Simulation summary

## In2PSb [No. 156]
LDA results
lowest optical phonon frequency at Γ (imaginary shown as negative): 32.15 cm-1

## CuF8Rh [No. 44]
SevenNet-l3i5 (machine-learned potential) results
lowest optical phonon frequency at Γ (imaginary shown as negative): 53.66 cm-1

## Hg2S4SeZn3 [No. 44]
PET-OMAD-S (machine-learned potential) results
lowest optical phonon frequency at Γ (imaginary shown as negative): 24.42 cm-1

## AgGaSeTe [P3m1]
PBEsol results
lowest optical phonon frequency at Γ (imaginary shown as negative): 70.92 cm-1

## Ge3STe2 [No. 8]
PBEsol results
lowest optical phonon frequency at Γ (imaginary shown as negative): 52.09 cm-1

## IrSi2Ti [No. 31]
PET-OMat-S (machine-learned potential) results
lowest optical phonon frequency at Γ (imaginary shown as negative): 34.05 cm-1

## C3NbTa2 [No. 71]
PBEsol results
lowest optical phonon frequency at Γ (imaginary shown as negative): 126.0 cm-1

## ClCsITl [No. 99]
PBE results
lowest optical phonon frequency at Γ (imaginary shown as negative): 21.58 cm-1

## AgCuNiSn [No. 31]
PET-OMat-S (machine-learned potential) results
lowest optical phonon frequency at Γ (imaginary shown as negative): 31.91 cm-1

## AsBrCd2 [No. 160]
PBE+D3(BJ) results
lowest optical phonon frequency at Γ (imaginary shown as negative): 29.16 cm-1

## GeSe6Sn2 [No. 148]
PET-OMAD-S+D3(BJ) (machine-learned potential) results
lowest optical phonon frequency at Γ (imaginary shown as negative): 66.42 cm-1

## WMoSi4 [C2/m]
PBE results
lowest optical phonon frequency at Γ (imaginary shown as negative): 154.9 cm-1

## B2CoFe [No. 11]
PET-OMat-S (machine-learned potential) results
lowest optical phonon frequency at Γ (imaginary shown as negative): 191.8 cm-1

## RuCuAl4 [R-3m]
PET-OMat-S (machine-learned potential) results
lowest optical phonon frequency at Γ (imaginary shown as negative): 88.32 cm-1

## Al2AsP [No. 160]
PET-OMat-S (machine-learned potential) results
lowest optical phonon frequency at Γ (imaginary shown as negative): 86.50 cm-1

## Bi2Sb2SeTe5 [No. 12]
PET-MAD-S 1.6+D3(BJ) (machine-learned potential) results
lowest optical phonon frequency at Γ (imaginary shown as negative): 38.03 cm-1

## InMo3Te3 [No. 176]
PBE results
lowest optical phonon frequency at Γ (imaginary shown as negative): 28.44 cm-1

## BaCa2As2 [Cmc21]
SevenNet-l3i5 (machine-learned potential) results
lowest optical phonon frequency at Γ (imaginary shown as negative): 42.79 cm-1

## C3GeSi3Sn [No. 156]
PBEsol results
lowest optical phonon frequency at Γ (imaginary shown as negative): 70.65 cm-1

## CN2Nb2W [No. 38]
PET-OMat-S (machine-learned potential) results
lowest optical phonon frequency at Γ (imaginary shown as negative): 214.9 cm-1

## titanium orthosilicate [No. 65]
rigid-ion Morse (force field) results
lowest optical phonon frequency at Γ (imaginary shown as negative): 38.73 cm-1

## GeRu2Si [No. 4]
PBEsol results
lowest optical phonon frequency at Γ (imaginary shown as negative): 135.9 cm-1

## GeBiSbTe4 [R3m]
LDA results
lowest optical phonon frequency at Γ (imaginary shown as negative): 36.50 cm-1

## As2Ga5P2Sb [No. 160]
PBE results
lowest optical phonon frequency at Γ (imaginary shown as negative): 38.02 cm-1

## GaInSb2 [No. 8]
PBEsol results
lowest optical phonon frequency at Γ (imaginary shown as negative): 42.00 cm-1

## Br2Cl2MnNi [No. 12]
rVV10 results
lowest optical phonon frequency at Γ (imaginary shown as negative): 85.39 cm-1

## NbMoB4 [P6/mmm]
SevenNet-l3i5 (machine-learned potential) results
lowest optical phonon frequency at Γ (imaginary shown as negative): 92.97 cm-1

## GeSiW [No. 107]
PBEsol results
lowest optical phonon frequency at Γ (imaginary shown as negative): 185.6 cm-1

## CdHgSTe [No. 160]
PBEsol results
lowest optical phonon frequency at Γ (imaginary shown as negative): 23.30 cm-1

## MgCdZn4O6 [Cm]
MACE-MPA-0 (machine-learned potential) results
lowest optical phonon frequency at Γ (imaginary shown as negative): 84.66 cm-1

## As2Br2HfTi [No. 6]
MACE-MPA-0+D3(BJ) (machine-learned potential) results
lowest optical phonon frequency at Γ (imaginary shown as negative): 77.04 cm-1

## AsIn4P3 [No. 8]
PBEsol results
lowest optical phonon frequency at Γ (imaginary shown as negative): 44.68 cm-1